DFT results

Hf₄SnPbAs₆ (hafnium tin lead arsenide) (I-42m), -0.8% biaxial strain in the (100) plane by DFT (PBEsol) (remark: doubtful) => DOS near E_F (about ±0.4 eV) 0.387 states/eV per atom
C₂Ge₂Si₃ (R3m) by SCAN+rVV10 => DOS near E_F (about ±0.4 eV) 0.126 states/eV per atom
Bi₄Al₃N₇ (bismuth aluminum nitride) (R3m) by MS-B86bl => DOS near E_F (about ±0.4 eV) 0.247 states/eV per atom
Ti₆Nb₂VZn₃ intermetallic (Cmmm), +1.2% biaxial strain in the (001) plane by r2SCAN meta-GGA => DOS near E_F (about ±0.4 eV) 1.270 states/eV per atom, strain energy E_s 2.244 meV/atom, average in-plane stress (tensile positive) 1.603 GPa
BaNbO₈P₂ (C2/m), +2.25% uniaxial strain along [100], other dimensions held by DFT (PBEsol) (remark: doubtful: a missing or small moment may come from starting with too little spin, or none) => DOS near E_F (about ±0.4 eV) 0.519 states/eV per atom
ordered Hf₀.₅Zr₀.₅As₀.₅P₀.₅ (R3m) by DFT (PBEsol) => DOS near E_F (about ±0.4 eV) 0.210 states/eV per atom
TiMo3S2Se6 (P3m1) by r2SCAN+D3(BJ) => DOS near E_F (about ±0.4 eV) 0.129 states/eV per atom
Y₁₀CuAu intermetallic (I4/mmm) by AM05 => DOS near E_F (about ±0.4 eV) 1.490 states/eV per atom